Within PBE+rVV10L, LaZn3Si2 (P6/mmm) is found to have a formation energy of -0.2 eV atom⁻¹. Within LDA, TaCrAlC (P63mc) is found to have a calculated band gap of 0.0 eV.